r²SCAN run on ε-Fe2N-type W2C, dilute Si impurity (remark: it replaces W) finished: heat of solution at saturation = 2.43 eV, change of volume = -2.6 Å³ per solute atom